DFT results

Q: What does HSE06 give for a P-on-O substitution (P_O) in monoclinic HfO2 (#14) (charge 0, spin 1/2, on the O site with 3 Hf at a mean 2.08 Å, about C1 symmetry, nucleus: Hf with 6 O at 2.03 to 2.24 Å and 1 P at 2.75 Å, 2.75 Å from the atom with the most spin) (remark: this charge is never the stable one; the isotropic part lacks core polarization)?
A: The isotropic ¹⁷⁷Hf hyperfine coupling a is 23.3 MHz and the axial ¹⁷⁷Hf hyperfine coupling b (A∥ = a + 2b) is 3.00 MHz.